DFT results

Task: estimate the r²SCAN+rVV10 result for an ultrathin sheet of MnCrSe4 in P2/m, #10 (1-layer).
Answer: electron work function 5.86 eV

Q: What does r²SCAN+SOC give for Ge on the Si site in NiTaSi in R-3m, #166 (1 of 8 replaced)?
A: The electronic DOS in a window of about ±0.4 eV centered on the Fermi energy is 0.506 states/eV per atom.

Q: What does HSE06 give for a (11-20) thin film of Gd2O3 (with a thickness of about 7 Å)?
A: The maximum spin magnetic moment on a single atom is 6.848 Bohr magnetons.

Q: What does r2SCAN give for a neutral C vacancy (site 2 of 3) in TiHf5C6 in P-3m1, #164 (36 atoms per supercell)?
A: The average nearest-neighbor outward relaxation at the defect site is 0.137 angstrom and the maximum host-atom displacement is 0.178 angstrom.

Q: What does PBEsol give for the (010) surface of Sc3CoAg2 in Cmmm (6.8 Å film)?
A: The γ_surf is 1.41 J/m².

Task: estimate the HSE06 result for an ultrathin sheet of MoO2Cl2 in Cc, #9 (1-layer).
Answer: IP 9.03 eV

Task: estimate the PBEsol result for Al6As5P in Cm, #8.
Answer: static dielectric constant 11.4

Q: What does DD-RSH-CAM give for Si substituting for Bi in LaBiAl2O6 in Imm2 (1 in 4) (remark: doubtful)?
A: The computed largest gap near EF is 2.893 eV.

Task: estimate the HSEsol result for a neutral Ni vacancy (site 1 of 4) in Ni8LaCa3 in R3m, #160 (36 atoms per supercell).
Answer: electronic DOS in a window of about ±0.4 eV centered on the Fermi energy 0.462 states/eV per atom

Task: estimate the LDA result for ordered Mg1.75Cd0.25Rh in Imma, #74 (large pair separation) (remark: doubtful: it includes the strain energy of another functional's geometry).
Answer: binding energy Eb of the defect pair (negative for attraction) 0.016 eV

Task: estimate the r2SCAN result for FeSr2BaO5 in Immm, #71 (remark: doubtful).
Answer: electronic DOS in a window of about ±0.2 eV centered on the Fermi energy 0.298 states/eV per atom and spin polarisation in the vicinity of the Fermi level 99.97 %

Task: estimate the vdW-DF-cx result for a neutral I vacancy (site 2 of 3) in ordered K0.2Na0.8I in Immm, #71 (30 atoms per supercell).
Answer: total spin magnetic moment of the cell 1.002 Bohr magnetons and maximum spin magnetic moment on a single atom 0.010 Bohr magnetons

Task: estimate the PBEsol result for Ni on the Si site in ZnAg2SiO4 in Pc, #7 (1 of 4 replaced).
Answer: total spin magnetic moment of the cell 4 Bohr magnetons and maximum spin magnetic moment on a single atom 1.816 Bohr magnetons

Task: estimate the WC result for Cu4HfY in P4/mmm, #123 (remark: doubtful: it includes the strain energy of another functional's geometry).
Answer: ΔEf -0.16 eV/atom

Q: What does r2SCAN give for a CdGeO3(001) slab in C2/c, #15 (5.3 Å thin film)?
A: The computed lowest direct bandgap is 1.944 eV.

Task: estimate the r2SCAN result for an IrFe2(100) slab in C2/m, #12 (8.3 Å thin film).
Answer: net spin moment 2.34 μB/atom

Q: What does HSE06 give for AgCo4Nb3 in C2/m, #12?
A: The computed bandgap is 0.00 eV.

Q: What does sX-LDA give for Ta4Ca4SO13 in Pmma, #51 (large pair separation)?
A: The computed largest gap near EF is 1.856 eV and the computed electronic gap between occupied and empty levels is 1.856 eV.

Task: estimate the SCAN result for a neutral Te interstitial in GeSb2Te4 in Pbam, #55 (supercell size: 28 atoms, reference: pure elements) (remark: doubtful: it includes the strain energy of another functional's geometry).
Answer: energy of formation 0.45 eV

Task: estimate the r2SCAN result for Y6MnAs2 in P-62m.
Answer: net spin moment 0.16 μB/atom

Task: estimate the HSE06 result for a neutral In vacancy (site 1 of 4) in In8Mg4Ba in C2/m, #12 (26 atoms per supercell).
Answer: electronic DOS in a window of about ±0.4 eV centered on the Fermi energy 0.373 states/eV per atom

Q: What does PBEsol+D3(BJ) give for a neutral Cu vacancy (12-fold site) in Zn2Cu7 in P-62m, #189 (27 atoms per supercell)?
A: The electronic DOS in a window of about ±0.4 eV centered on the Fermi energy is 0.292 states/eV per atom.

Q: What does r²SCAN+D3(BJ) give for O on the N site (site 1 of 9) in BiN9 in P-1, #2 (1 of 36 replaced)?
A: The lattice constant a is 6.348 angstrom, the cell parameter along the b axis is 6.939 angstrom, the cell length c is 6.681 angstrom, the average nearest-neighbor distance at the doped site is 1.180 angstrom and the change in average atomic volume is 0.114 %.

Q: What does PET-OMAD-S (machine-learned potential) give for a neutral Si vacancy in Hf5C3Si2 in C2/m, #12 (supercell size: 30 atoms, reference: pure elements)?
A: The energy of formation is 2.26 eV.